Calculated properties

We ran r2SCAN+rVV10 on a surface Co atom (bonded to 7 Si, and to I of the adsorbate; 0.5 Å below the adsorbate-free surface's top heavy atom; one of 2 alike) beside reacted SiH2I2 (split into SiH2 (on Co and Si) and 2 × I (on Co and Si)) on clean Si-Co-Si trilayer-terminated CoSi₂(111) (surface coverage 0.91 nm⁻²) (remark: other products may be lower) and found that its smallest bonded Co–Si distance is 2.24 angstrom, its maximum bond distance r_max(Co–Si) is 2.37 angstrom and its bond length between surface Co and adsorbate I is 2.62 angstrom.